Si3CGe2 (Imm2, #44) by DFT (PBEsol) → formation energy 0.16 eV/atom
lacunar spinel Mo4GaS8(0 0 1) surface (F-43m, #216), 4.8 Å film by AM05 → average DOS within approximately ±0.2 eV of the Fermi level 0.389 states/eV per atom, largest on-site spin moment 0.000 μB
Hf2ZrC3 (P-3m1) by DFT (PBE) → theoretical E_gap 0.00 eV
WSTe (P6_3mc, #186), 2D form, 4 layers by DFT-LDA (remark: doubtful) → work function Φ 3.42 eV
ZrTaNbVC4 (R3m, #160) by DFT (PBEsol) → average DOS within approximately ±0.4 eV of the Fermi level 0.374 states/eV per atom
Ga3Al2P3As2 (Cm, #8), Sn atom occupying an Al lattice site (next to 1 As and 3 P), 1 in 6 by r2SCAN meta-GGA → unit-cell parameter a 13.02 Å, unit-cell parameter b 3.967 Å, unit-cell parameter c 9.643 Å, mean dopant–neighbour distance over the 4 closest atoms 2.571 Å, per-atom volume change ΔV/V_0 1.849 %
InI, (010) film, about 12 Å thick, with K for the outermost In by DFT (PBE) → theoretical lowest direct band-gap energy E_dir 1.447 eV
Au (Fm-3m), (111) surface, 18.8 Å film by DFT (PBE) → average DOS within approximately ±0.2 eV of the Fermi level 0.294 states/eV per atom
SnPtS4 (C2/m, #12), 2D form, 2 layers by PBE+D3(BJ) → average nearest-neighbor distance 2.429 Å, vertical distance between the top and bottom atoms 8.271 Å, mean layer spacing 5.445 Å
SnSe2, 2D form by DFT (PBE) → theoretical E_gap 0.81 eV
SnGeSTe (R3m), Sb substituting for Sn, 1 in 7 by revPBE (remark: doubtful: it includes the strain energy of another functional's geometry) → ΔE_sub 1.26 eV
Na2PS3 (C2/m, #12), neutral vacancy on the Na sublattice (site 2 of 2), 36-atom cell by PBE+D3 → theoretical widest gap in the density of states around E_F 2.885 eV, theoretical highest occupied to lowest unoccupied eigenvalue gap 0.000 eV
rock-salt YN (Fm-3m), (001) surface, 4.9 Å film by RPBE → ionisation energy 2.67 eV
InAl2As3 (P3m1, #156), Si atom occupying an Al lattice site (site 2 of 2), 1 in 8 by PBE+D4 (remark: doubtful: the moment doesn't fit the electron count, so bands are partly filled on this k-mesh) → M_tot per cell 0.571 μB, largest on-site spin moment 0.169 μB
ordered In0.5Al0.5N(11-20) surface (P3m1, #156), 10.0 Å film by HSE06@PBE → theoretical E_gap 1.96 eV; vs experimental value: In0.5Al0.5N (alloy, wurtzite, P63mc): optical gap 2.56 eV (film, sputtered on sapphire, degenerate n-type 10^20-10^21 cm-3, Burstein-Moss shifted)
ordered W0.5Mo0.5Si2 (C2/m, #12), neutral W-on-Mo antisite, 36-atom cell, from the pure elements by DFT (PBE) (remark: doubtful: it includes the strain energy of another functional's geometry) → defect formation energy 0.45 eV